| Crystal | Symmetry | Functional | Cell volume per atom [Å³/atom] |
|---|---|---|---|
| TaV2N3 | R32 | SCAN | 9 |